compound  case  method  remark  result
gaseous SbF4  name: antimony tetrafluoride  binary-encounter-Bethe (BEB) theory on Hartree-Fock orbitals with an ωB97M-V threshold  not checked against measurements  maximum total electron-impact ionization cross section 6.65 Å²; electron energy E_max at peak ionization cross section 116 eV
gaseous InCl(OEt)  name: chloro(ethoxo)indium  binary-encounter-Bethe (BEB) theory on Hartree-Fock orbitals with an ωB97M-V threshold  not checked against measurements  maximum total electron-impact ionization cross section 13.6 Å²; electron energy E_max at peak ionization cross section 78 eV
gaseous SiH(vinyl)  name: hydrido(vinyl)silicon  binary-encounter-Bethe (BEB) theory on Hartree-Fock orbitals with an ωB97M-V threshold  not checked against measurements  maximum total electron-impact ionization cross section 9.10 Å²; electron energy E_max at peak ionization cross section 62 eV
gaseous B(SMe)3  name: tris(methanethiolato)borane  binary-encounter-Bethe (BEB) theory on Hartree-Fock orbitals with an ωB97M-V threshold  not checked against measurements  maximum total electron-impact ionization cross section 21.5 Å²; electron energy E_max at peak ionization cross section 66 eV
gaseous Mo(EtCp)  name: (ethylcyclopentadienyl)molybdenum  binary-encounter-Bethe (BEB) theory on Hartree-Fock orbitals with an ωB97M-V threshold  not checked against measurements; Hartree-Fock's electronic state may differ from DFT's  maximum total electron-impact ionization cross section 21.6 Å²; electron energy E_max at peak ionization cross section 70 eV
gaseous ZrF3(NH2)  name: amidotrifluorozirconium  binary-encounter-Bethe (BEB) theory on Hartree-Fock orbitals with an ωB97M-V threshold  not checked against measurements; Hartree-Fock's electronic state may differ from DFT's  maximum total electron-impact ionization cross section 8.49 Å²; electron energy E_max at peak ionization cross section 107 eV
gaseous SiMe2(OMe)2  name: dimethoxydimethylsilane  binary-encounter-Bethe (BEB) theory on Hartree-Fock orbitals with an ωB97M-V threshold  not checked against measurements  maximum total electron-impact ionization cross section 16.8 Å²; electron energy E_max at peak ionization cross section 80 eV
gaseous Hhfac  name: hexafluoroacetylacetone (enol)  binary-encounter-Bethe (BEB) theory on Hartree-Fock orbitals with an ωB97M-V threshold  -  maximum total electron-impact ionization cross section 15.0 Å²
gaseous PtOF  name: fluorooxoplatinum  binary-encounter-Bethe (BEB) theory on Hartree-Fock orbitals with an ωB97M-V threshold  not checked against measurements; its ionization threshold is unsure; Hartree-Fock's electronic state may differ from DFT's; a ground state's spin is unsure  maximum total electron-impact ionization cross section 7.24 Å²; electron energy E_max at peak ionization cross section 98 eV
gaseous Ru(C6H6)(C4H6)  name: (benzene)(butadiene)ruthenium  binary-encounter-Bethe (BEB) theory on Hartree-Fock orbitals with an ωB97M-V threshold  not checked against measurements; Hartree-Fock's electronic state may differ from DFT's  maximum total electron-impact ionization cross section 28.5 Å²; electron energy E_max at peak ionization cross section 74 eV
gaseous SiMe3(OAc)  name: (acetato)trimethylsilane  binary-encounter-Bethe (BEB) theory on Hartree-Fock orbitals with an ωB97M-V threshold  not checked against measurements  maximum total electron-impact ionization cross section 18.5 Å²; electron energy E_max at peak ionization cross section 79 eV
gaseous GaH(OiPr)  name: hydrido(isopropoxo)gallium  binary-encounter-Bethe (BEB) theory on Hartree-Fock orbitals with an ωB97M-V threshold  not checked against measurements  maximum total electron-impact ionization cross section 12.7 Å²; electron energy E_max at peak ionization cross section 78 eV
gaseous GeMe4  name: tetramethylgermane  binary-encounter-Bethe (BEB) theory on Hartree-Fock orbitals with an ωB97M-V threshold  not checked against measurements  maximum total electron-impact ionization cross section 15.8 Å²; electron energy E_max at peak ionization cross section 69 eV
gaseous Sc(SH)3  name: tris(sulfanyl)scandium  binary-encounter-Bethe (BEB) theory on Hartree-Fock orbitals with an ωB97M-V threshold  not checked against measurements; Hartree-Fock's electronic state may differ from DFT's  maximum total electron-impact ionization cross section 15.5 Å²; electron energy E_max at peak ionization cross section 61 eV
gaseous NiH(acac)  name: (acetylacetonato)hydridonickel  binary-encounter-Bethe (BEB) theory on Hartree-Fock orbitals with an ωB97M-V threshold  not checked against measurements; its ionization threshold is unsure; Hartree-Fock's electronic state may differ from DFT's  maximum total electron-impact ionization cross section 16.0 Å²; electron energy E_max at peak ionization cross section 88 eV
gaseous GeF3Br  name: bromotrifluorogermane  binary-encounter-Bethe (BEB) theory on Hartree-Fock orbitals with an ωB97M-V threshold  not checked against measurements  maximum total electron-impact ionization cross section 8.33 Å²; electron energy E_max at peak ionization cross section 92 eV
gaseous In(allyl)Me  name: (allyl)(methyl)indium  binary-encounter-Bethe (BEB) theory on Hartree-Fock orbitals with an ωB97M-V threshold  not checked against measurements  maximum total electron-impact ionization cross section 15.1 Å²; electron energy E_max at peak ionization cross section 70 eV
gaseous SeF4  name: selenium tetrafluoride  binary-encounter-Bethe (BEB) theory on Hartree-Fock orbitals with an ωB97M-V threshold  not checked against measurements  maximum total electron-impact ionization cross section 6.51 Å²; electron energy E_max at peak ionization cross section 119 eV
gaseous TaF5(PH3)  name: pentafluoro(phosphine)tantalum  binary-encounter-Bethe (BEB) theory on Hartree-Fock orbitals with an ωB97M-V threshold  not checked against measurements; Hartree-Fock's electronic state may differ from DFT's  maximum total electron-impact ionization cross section 11.5 Å²; electron energy E_max at peak ionization cross section 106 eV
gaseous ZrCl4(NHMe2)  name: tetrachloro(dimethylamine)zirconium  binary-encounter-Bethe (BEB) theory on Hartree-Fock orbitals with an ωB97M-V threshold  not checked against measurements; Hartree-Fock's electronic state may differ from DFT's  maximum total electron-impact ionization cross section 23.2 Å²; electron energy E_max at peak ionization cross section 74 eV
gaseous AlH2(tBu)  name: (tert-butyl)dihydridoaluminium  binary-encounter-Bethe (BEB) theory on Hartree-Fock orbitals with an ωB97M-V threshold  not checked against measurements  maximum total electron-impact ionization cross section 14.7 Å²; electron energy E_max at peak ionization cross section 68 eV
gaseous AlMe(OSiMe3)  name: methyl(trimethylsiloxo)aluminium  binary-encounter-Bethe (BEB) theory on Hartree-Fock orbitals with an ωB97M-V threshold  not checked against measurements  maximum total electron-impact ionization cross section 19.1 Å²; electron energy E_max at peak ionization cross section 71 eV
gaseous LaS  name: lanthanum monosulfide  binary-encounter-Bethe (BEB) theory on Hartree-Fock orbitals with an ωB97M-V threshold  not checked against measurements; Hartree-Fock's electronic state may differ from DFT's  maximum total electron-impact ionization cross section 12.6 Å²; electron energy E_max at peak ionization cross section 44 eV
gaseous RuH(CO)4  name: tetracarbonylhydridoruthenium  binary-encounter-Bethe (BEB) theory on Hartree-Fock orbitals with an ωB97M-V threshold  not checked against measurements; Hartree-Fock's electronic state may differ from DFT's  maximum total electron-impact ionization cross section 14.9 Å²; electron energy E_max at peak ionization cross section 94 eV
gaseous SnCl3(NHMe)  name: trichloro(methylamido)tin  binary-encounter-Bethe (BEB) theory on Hartree-Fock orbitals with an ωB97M-V threshold  not checked against measurements  maximum total electron-impact ionization cross section 16.9 Å²; electron energy E_max at peak ionization cross section 72 eV
gaseous MoCl(NH2)  name: amidochloromolybdenum  binary-encounter-Bethe (BEB) theory on Hartree-Fock orbitals with an ωB97M-V threshold  not checked against measurements; Hartree-Fock's electronic state may differ from DFT's  maximum total electron-impact ionization cross section 10.9 Å²; electron energy E_max at peak ionization cross section 71 eV
gaseous Fe(PF3)  name: (trifluorophosphine)iron  binary-encounter-Bethe (BEB) theory on Hartree-Fock orbitals with an ωB97M-V threshold  not checked against measurements; Hartree-Fock's electronic state may differ from DFT's; a ground state's spin is unsure  maximum total electron-impact ionization cross section 8.99 Å²; electron energy E_max at peak ionization cross section 94 eV
gaseous InMeEt  name: ethyl(methyl)indium  binary-encounter-Bethe (BEB) theory on Hartree-Fock orbitals with an ωB97M-V threshold  not checked against measurements  maximum total electron-impact ionization cross section 13.3 Å²; electron energy E_max at peak ionization cross section 71 eV
gaseous BF3(NH3)  name: amminetrifluoroboron  binary-encounter-Bethe (BEB) theory on Hartree-Fock orbitals with an ωB97M-V threshold  not checked against measurements; its ionization threshold is unsure  maximum total electron-impact ionization cross section 6.95 Å²; electron energy E_max at peak ionization cross section 112 eV
gaseous YCl2(NCO)  name: dichloro(isocyanato)yttrium  binary-encounter-Bethe (BEB) theory on Hartree-Fock orbitals with an ωB97M-V threshold  not checked against measurements; Hartree-Fock's electronic state may differ from DFT's  maximum total electron-impact ionization cross section 13.8 Å²; electron energy E_max at peak ionization cross section 78 eV
gaseous ReCl  name: rhenium monochloride  binary-encounter-Bethe (BEB) theory on Hartree-Fock orbitals with an ωB97M-V threshold  not checked against measurements; its ionization threshold is unsure; Hartree-Fock's electronic state may differ from DFT's; a ground state's spin is unsure  maximum total electron-impact ionization cross section 8.42 Å²; electron energy E_max at peak ionization cross section 66 eV
gaseous ReF  name: rhenium monofluoride  binary-encounter-Bethe (BEB) theory on Hartree-Fock orbitals with an ωB97M-V threshold  not checked against measurements; its ionization threshold is unsure; Hartree-Fock's electronic state may differ from DFT's; a ground state's spin is unsure  maximum total electron-impact ionization cross section 5.98 Å²; electron energy E_max at peak ionization cross section 78 eV